{"formula": "Sn(110)/Fe₃Si(100)", "xc": "r2SCAN+rVV10", "work per unit area to separate the interface into two free surfaces [J/m2]": 2.63, "shortest film–substrate distance [angstrom]": 2.59, "contact potential difference V_CPD [eV]": 0.277}
{"formula": "Fm-3m SrSe(100) on I-4 InPS4(100)", "xc": "r2SCAN+rVV10", "work per unit area to separate the interface into two free surfaces [J/m2]": 0.215, "shortest film–substrate distance [angstrom]": 3.19, "interfacial dipole energy [eV]": -0.298}
{"formula": "α-W(110)/Nb₅Se₄(110)", "xc": "r2SCAN+rVV10", "work per unit area to separate the interface into two free surfaces [J/m2]": 2.47, "shortest film–substrate distance [angstrom]": 2.48, "contact potential difference V_CPD [eV]": 1.09}
{"formula": "Pt₂Si(101)/Bi₄Ge₃O₁₂(110)", "xc": "r2SCAN+rVV10", "remark": "this method failed a lab check: work of separation", "work per unit area to separate the interface into two free surfaces [J/m2]": 1.06}
{"formula": "Ti₂O₃(0001)/cubic CdSe(111)A", "xc": "r2SCAN+rVV10", "remark": "this method failed a lab check: work of separation", "work per unit area to separate the interface into two free surfaces [J/m2]": 1.19}
{"formula": "R-3m RbNdO2(10-14) on Fd-3m Si(110)", "xc": "r2SCAN+rVV10", "work per unit area to separate the interface into two free surfaces [J/m2]": 0.945, "shortest film–substrate distance [angstrom]": 1.62, "interfacial dipole energy [eV]": -2.52}
{"formula": "I4/mmm Rb2HgO2(001) on P4mm BaTiO3(100)", "xc": "r2SCAN+rVV10", "work per unit area to separate the interface into two free surfaces [J/m2]": 1.63, "shortest film–substrate distance [angstrom]": 2.13, "interfacial dipole energy [eV]": -4.87}
{"formula": "CuSe₂(010)/hexagonal La(0001)", "xc": "r2SCAN+rVV10", "work per unit area to separate the interface into two free surfaces [J/m2]": 4.69, "shortest film–substrate distance [angstrom]": 2.72, "contact potential difference V_CPD [eV]": 1.71}
{"formula": "LiI(100)/Li₃P(0001), fit 3", "xc": "r2SCAN+rVV10", "work per unit area to separate the interface into two free surfaces [J/m2]": 0.306, "shortest film–substrate distance [angstrom]": 2.42, "interfacial dipole energy [eV]": 0.161}
{"formula": "AuSn₄(010)/PtIn₂(110)", "xc": "r2SCAN+rVV10", "work per unit area to separate the interface into two free surfaces [J/m2]": 1.25, "shortest film–substrate distance [angstrom]": 2.76, "contact potential difference V_CPD [eV]": -0.156}
{"formula": "NiBr₂(0001)/SnO₂(100)", "xc": "r2SCAN+rVV10", "work per unit area to separate the interface into two free surfaces [J/m2]": 0.260, "shortest film–substrate distance [angstrom]": 3.21, "interfacial dipole energy [eV]": -0.290}
{"formula": "FeGa₃(111)/WSe₂(0001)", "xc": "r2SCAN+rVV10", "work per unit area to separate the interface into two free surfaces [J/m2]": 0.591, "shortest film–substrate distance [angstrom]": 2.62, "interfacial dipole energy [eV]": 0.184}
{"formula": "HoRh(110)/RbCl(110), fit 3", "xc": "r2SCAN+rVV10", "remark": "this method failed a lab check: work of separation", "work per unit area to separate the interface into two free surfaces [J/m2]": 0.585}
{"formula": "Li(110)/MnBi(101̄0)", "xc": "r2SCAN+rVV10", "work per unit area to separate the interface into two free surfaces [J/m2]": 1.67, "shortest film–substrate distance [angstrom]": 2.83, "contact potential difference V_CPD [eV]": -1.16}
{"formula": "Ti₅Si₃(101̄0)/Nb(100)", "xc": "r2SCAN+rVV10", "work per unit area to separate the interface into two free surfaces [J/m2]": 4.25, "shortest film–substrate distance [angstrom]": 2.47, "contact potential difference V_CPD [eV]": 0.347}
{"formula": "Ta₃N₅(110)/AlGaN₂(100) [wurtzite (11-20)]", "xc": "r2SCAN+rVV10", "work per unit area to separate the interface into two free surfaces [J/m2]": 2.01, "shortest film–substrate distance [angstrom]": 1.86, "interfacial dipole energy [eV]": -0.268}
{"formula": "P63/mmc Zr(0001) on P63/mmc Hf2S(0001), fit 3", "xc": "r2SCAN+rVV10", "work per unit area to separate the interface into two free surfaces [J/m2]": 4.43, "shortest film–substrate distance [angstrom]": 2.64, "contact potential difference V_CPD [eV]": -1.76}
{"formula": "Zr₂Se(100)/Al(111)", "xc": "r2SCAN+rVV10", "work per unit area to separate the interface into two free surfaces [J/m2]": 1.55, "shortest film–substrate distance [angstrom]": 2.51, "contact potential difference V_CPD [eV]": -0.204}
{"formula": "cubic C(100)/Cs₂PtCl₆(100), fit 2", "xc": "r2SCAN+rVV10", "work per unit area to separate the interface into two free surfaces [J/m2]": 0.154, "shortest film–substrate distance [angstrom]": 3.49, "interfacial dipole energy [eV]": 0.284}
{"formula": "rhombohedral BaTiO₃(112̄0)/PtO₂(100)", "xc": "r2SCAN+rVV10", "work per unit area to separate the interface into two free surfaces [J/m2]": 1.84, "shortest film–substrate distance [angstrom]": 1.98, "interfacial dipole energy [eV]": -1.91}
{"formula": "NbIr(101)/Ho(0001)", "xc": "r2SCAN+rVV10", "work per unit area to separate the interface into two free surfaces [J/m2]": 3.63, "shortest film–substrate distance [angstrom]": 2.64, "contact potential difference V_CPD [eV]": 1.05}
{"formula": "P63/mmc Ti2InN(0001) on Pnnm InS(101)", "xc": "r2SCAN+rVV10", "remark": "this method failed a lab check: work of separation", "work per unit area to separate the interface into two free surfaces [J/m2]": 3.58}
{"formula": "LaSb(100)/Mg(0001)", "xc": "r2SCAN+rVV10", "work per unit area to separate the interface into two free surfaces [J/m2]": 0.883, "shortest film–substrate distance [angstrom]": 2.87, "contact potential difference V_CPD [eV]": -0.00353}
{"formula": "P4/mmm TiAl(001) on Fd-3m TiW(100) [bcc (100)]", "xc": "r2SCAN+rVV10", "work per unit area to separate the interface into two free surfaces [J/m2]": 3.94, "shortest film–substrate distance [angstrom]": 2.59, "contact potential difference V_CPD [eV]": 0.830}